First-principles data

cubic SrMnO3; r2SCAN+U+rVV10 fit to orders, Monte Carlo; Néel temperature from energy mapping 167 K; vs expt.: Néel temperature = 260 K (perovskite)
Mn2Au in I4/mmm, #139; PBE; magnetic moment per atom 0.00 μB per atom
MnReCl6 in R-3; r²SCAN; magnetization μ_0M (r2SCAN) 0.13 T
CaCo3O6 in P-6, #174; r2SCAN+U; E_f -1.50 eV atom⁻¹
Bi2TeS2 in R3m; r2SCAN+D4; mass per unit volume 6.97 g cm⁻³; formation energy with respect to competing phases 21 meV per atom
WNiP2 in P6_3/mmc, #194; PBE; magnetic moment per atom 0.00 μB per atom
K3AuGe4 in Pmmn, #59; r2SCAN+rVV10; mass per unit volume 4.24 g cm⁻³; formation energy with respect to competing phases -47 meV per atom; cohesion energy 3.15 eV atom⁻¹
NiOs2Ir2 in I4/mmm, #139, no spin; r²SCAN; volume per atom 13.4 Å³/atom